Compound; Symmetry; System; Method; Remark; Result
triclinic MoSb2O6; P-1; positive charge carriers (holes); HSE06 with spin–orbit coupling; -; "peak thermoelectric power factor per relaxation time at 300 K 11 ×10¹⁰ W/(m K² s); peak thermoelectric power factor per relaxation time at 600 K 18 ×10¹⁰ W/(m K² s); peak thermoelectric power factor per relaxation time at 900 K 19 ×10¹⁰ W/(m K² s)"
trigonal Bi2Ca2Se5; P-3m1; positive charge carriers (holes); r2SCAN with spin–orbit coupling; The undoped crystal's own electrons and holes change the coefficient by 10 μV/K or more up to 10¹⁸ per cm³ at 600 K and up to 10¹⁹ at 900 K, and the second set's often at heavier doping and lower temperature too. Those values, of which some even have their sign reversed, hang on the gap, and on giving electrons and holes the same relaxation time. r2SCAN usually makes a gap too narrow. HSE06 gives these bands a gap of 0.72 eV; maximum PF/τ at 900 K with a Seebeck coefficient of at least 100 μV/K in magnitude 6.5 ×10¹⁰ W/(m K² s)
cubic silver hexafluorophosphate (AgPF6); Fm-3m; positive charge carriers (holes); HSE06 with spin–orbit coupling; The holes are so heavy that they may hop rather than move in bands, which the calculation assumes; "peak thermoelectric power factor per relaxation time at 300 K 15 ×10¹⁰ W/(m K² s); peak thermoelectric power factor per relaxation time at 600 K 13 ×10¹⁰ W/(m K² s); peak thermoelectric power factor per relaxation time at 900 K 10 ×10¹⁰ W/(m K² s)"
K2NiAs2; Cmcm; electrons; r2SCAN with spin–orbit coupling; The undoped crystal's own electrons and holes change the coefficient by 10 μV/K or more up to 10¹⁸ per cm³ at 300 K, up to 10¹⁹ at 600 K and up to 10²⁰ at 900 K, and the second set's often at heavier doping and lower temperature too. Those values hang on the gap, and on giving electrons and holes the same relaxation time. r2SCAN usually makes a gap too narrow. HSE06 gives these bands a gap of 1.41 eV; maximum PF/τ at 300 K with a Seebeck coefficient of at least 100 μV/K in magnitude 16 ×10¹⁰ W/(m K² s)
rhombohedral MoBi6O12; R-3; positive charge carriers (holes); r2SCAN with spin–orbit coupling; -; maximum PF/τ at 300 K with a Seebeck coefficient of at least 100 μV/K in magnitude 8.9 ×10¹⁰ W/(m K² s)
monoclinic In2BaF8; C2/m; n-type conduction; HSE06 with spin–orbit coupling; -; "peak thermoelectric power factor per relaxation time at 300 K 2.9 ×10¹⁰ W/(m K² s); peak thermoelectric power factor per relaxation time at 600 K 8.0 ×10¹⁰ W/(m K² s); peak thermoelectric power factor per relaxation time at 900 K 14 ×10¹⁰ W/(m K² s)"
cubic TlNaK2F6; Fm-3m; positive charge carriers (holes); r2SCAN with spin–orbit coupling; The holes are so heavy that they may hop rather than move in bands, which the calculation assumes; "peak thermoelectric power factor per relaxation time at 300 K 14 ×10¹⁰ W/(m K² s); peak thermoelectric power factor per relaxation time at 600 K 18 ×10¹⁰ W/(m K² s); peak thermoelectric power factor per relaxation time at 900 K 20 ×10¹⁰ W/(m K² s)"
CuAu-ordered Ga2AsP; P-4m2; holes; HSE06 with spin–orbit coupling; -; "maximum PF/τ at 300 K with a Seebeck coefficient of at least 100 μV/K in magnitude 7.7 ×10¹⁰ W/(m K² s); maximum PF/τ at 600 K with a Seebeck coefficient of at least 100 μV/K in magnitude 33 ×10¹⁰ W/(m K² s)"
orthorhombic AuLaBaTe2S; Cmcm; n-type conduction; r2SCAN with spin–orbit coupling; The undoped crystal's own electrons and holes change the coefficient by 10 μV/K or more up to 10¹⁸ per cm³ at 900 K, and the second set's often at heavier doping and lower temperature too. Those values hang on the gap, and on giving electrons and holes the same relaxation time. r2SCAN usually makes a gap too narrow; maximum PF/τ at 300 K with a Seebeck coefficient of at least 100 μV/K in magnitude 5.4 ×10¹⁰ W/(m K² s)
Cu3PSe4; Pmn21; electrons; HSE06 with spin–orbit coupling; -; maximum PF/τ at 300 K with a Seebeck coefficient of at least 100 μV/K in magnitude 7.4 ×10¹⁰ W/(m K² s)
tetragonal Be4CdTe5; I-4m2; n-type conduction; r2SCAN with spin–orbit coupling; -; "peak thermoelectric power factor per relaxation time at 300 K 12 ×10¹⁰ W/(m K² s); peak thermoelectric power factor per relaxation time at 600 K 32 ×10¹⁰ W/(m K² s); peak thermoelectric power factor per relaxation time at 900 K 52 ×10¹⁰ W/(m K² s)"
tetragonal Bi2YO4Br; P4/mmm; positive charge carriers (holes); HSE06 with spin–orbit coupling; -; maximum PF/τ at 300 K with a Seebeck coefficient of at least 100 μV/K in magnitude 10 ×10¹⁰ W/(m K² s)
BaRh2Si9; C2/c; electrons; HSE06 with spin–orbit coupling; -; "peak thermoelectric power factor per relaxation time at 300 K 5.6 ×10¹⁰ W/(m K² s); peak thermoelectric power factor per relaxation time at 600 K 14 ×10¹⁰ W/(m K² s); peak thermoelectric power factor per relaxation time at 900 K 20 ×10¹⁰ W/(m K² s)"
monoclinic ScAgSrTe3; P21/m; positive charge carriers (holes); HSE06 with spin–orbit coupling; -; "peak thermoelectric power factor per relaxation time at 300 K 3.7 ×10¹⁰ W/(m K² s); peak thermoelectric power factor per relaxation time at 600 K 12 ×10¹⁰ W/(m K² s); peak thermoelectric power factor per relaxation time at 900 K 21 ×10¹⁰ W/(m K² s)"
orthorhombic Mg2BO3F; Pnma; positive charge carriers (holes); HSE06 with spin–orbit coupling; The holes are so heavy that they may hop rather than move in bands, which the calculation assumes; "peak thermoelectric power factor per relaxation time at 300 K 16 ×10¹⁰ W/(m K² s); peak thermoelectric power factor per relaxation time at 600 K 15 ×10¹⁰ W/(m K² s); peak thermoelectric power factor per relaxation time at 900 K 14 ×10¹⁰ W/(m K² s)"
orthorhombic Zn2MgO3; Immm; n-type conduction; HSE06 with spin–orbit coupling; -; "peak thermoelectric power factor per relaxation time at 300 K 2.2 ×10¹⁰ W/(m K² s); peak thermoelectric power factor per relaxation time at 600 K 6.0 ×10¹⁰ W/(m K² s); peak thermoelectric power factor per relaxation time at 900 K 11 ×10¹⁰ W/(m K² s)"
K2Pb(SO4)2; R-3m; electrons; r2SCAN with spin–orbit coupling; -; "peak thermoelectric power factor per relaxation time at 300 K 11 ×10¹⁰ W/(m K² s); peak thermoelectric power factor per relaxation time at 600 K 11 ×10¹⁰ W/(m K² s); peak thermoelectric power factor per relaxation time at 900 K 9.0 ×10¹⁰ W/(m K² s)"
rhombohedral HgCaO2; R-3m; positive charge carriers (holes); HSE06 with spin–orbit coupling; -; "peak thermoelectric power factor per relaxation time at 300 K 11 ×10¹⁰ W/(m K² s); peak thermoelectric power factor per relaxation time at 600 K 33 ×10¹⁰ W/(m K² s); peak thermoelectric power factor per relaxation time at 900 K 54 ×10¹⁰ W/(m K² s)"
Cs2NaVO4; P21/m; holes; r2SCAN with spin–orbit coupling; The holes are so heavy that they may hop rather than move in bands, which the calculation assumes; "peak thermoelectric power factor per relaxation time at 300 K 14 ×10¹⁰ W/(m K² s); peak thermoelectric power factor per relaxation time at 600 K 16 ×10¹⁰ W/(m K² s); peak thermoelectric power factor per relaxation time at 900 K 14 ×10¹⁰ W/(m K² s)"
ZnSnAsP; Cc; holes; r2SCAN with spin–orbit coupling; The undoped crystal's own electrons and holes change the coefficient by 10 μV/K or more up to 10¹⁸ per cm³ at 900 K, and the second set's often at heavier doping and lower temperature too. Those values hang on the gap, and on giving electrons and holes the same relaxation time. r2SCAN usually makes a gap too narrow. HSE06 gives these bands a gap of 1.14 eV; "maximum PF/τ at 300 K with a Seebeck coefficient of at least 100 μV/K in magnitude 8.3 ×10¹⁰ W/(m K² s); maximum PF/τ at 600 K with a Seebeck coefficient of at least 100 μV/K in magnitude 35 ×10¹⁰ W/(m K² s)"
rhombohedral Ga7S10; R32; n-type conduction; HSE06 with spin–orbit coupling; -; "peak thermoelectric power factor per relaxation time at 300 K 12 ×10¹⁰ W/(m K² s); peak thermoelectric power factor per relaxation time at 600 K 18 ×10¹⁰ W/(m K² s); peak thermoelectric power factor per relaxation time at 900 K 21 ×10¹⁰ W/(m K² s)"
double perovskite BYNO; -; n-type conduction; HSE06 with spin–orbit coupling; -; "peak thermoelectric power factor per relaxation time at 300 K 36 ×10¹⁰ W/(m K² s); peak thermoelectric power factor per relaxation time at 600 K 73 ×10¹⁰ W/(m K² s); peak thermoelectric power factor per relaxation time at 900 K 110 ×10¹⁰ W/(m K² s)"
tetragonal In3Ru; P42/mnm; positive charge carriers (holes); HSE06 with spin–orbit coupling; -; "peak thermoelectric power factor per relaxation time at 300 K 9.9 ×10¹⁰ W/(m K² s); peak thermoelectric power factor per relaxation time at 600 K 31 ×10¹⁰ W/(m K² s); peak thermoelectric power factor per relaxation time at 900 K 51 ×10¹⁰ W/(m K² s)"
rock-salt tin monoselenide; -; n-type conduction; r2SCAN with spin–orbit coupling; The undoped crystal's own electrons and holes change the coefficient by 10 μV/K or more up to 10¹⁸ per cm³ at 300 K, up to 10¹⁹ at 600 K and up to 10²⁰ at 900 K, and the second set's often at heavier doping and lower temperature too. Those values hang on the gap, and on giving electrons and holes the same relaxation time. r2SCAN usually makes a gap too narrow. HSE06 gives these bands a gap of 0.20 eV; "peak thermoelectric power factor per relaxation time at 300 K 30 ×10¹⁰ W/(m K² s); peak thermoelectric power factor per relaxation time at 600 K 57 ×10¹⁰ W/(m K² s); peak thermoelectric power factor per relaxation time at 900 K 92 ×10¹⁰ W/(m K² s)"